First-principles data

r²SCAN predicts that an O atom (bonded to 1 In, 1 Ga and 2 Zn at 1.97 to 2.14 Å) in amorphous InGaZnO4 quenched at 3 K/ps (defect-free, quenched sample 1) (remark: such values missed their lab check; a learned potential made the glass) has a quadrupole coupling C_Q of ¹⁷O of -1.14 MHz and a field-gradient asymmetry η of 0.78.